DFT results

HSE06@PBE predicts that SnGe₅N₈ (R3̄m) (ε_biax = -2.4% in the (112̄0) plane, all other strains zero) has a calculated energy gap of 2.88 eV.
r2SCAN gives MnNi₂ (P3̄m1) (remark: without LO-TO splitting) an ω_max(Γ) of 290 cm-1.